Calculated properties

monoclinic Cu2SiS3 (space group Cc) was studied in r2SCAN meta-GGA, where its net spin moment equals 0.00 Bohr magnetons per atom.